First-principles data

Formula, Symmetry, Case, Method, Remark, Result
AlV3, P63/mmc, -, DFT-HSE06, -, formation energy -0.14 eV/atom
RhAuMnHf, F-43m, in the HfMnIrRh lattice, WC, -, magnetic moment 1.06 μB/atom
BiAgSiSe4, I-4, -, DFT-PBEsol, doubtful, mean electronic relative permittivity 10.87; long-wavelength refractive index (mean over directions) 3.296
AlTaK2O6, I4/mmm, -, DFT-r2SCAN, -, lattice constant a 5.522 Å; lattice constant c 7.811 Å; density 5.329 g/cm³; mean distance to the nearest neighbour 2.092 Å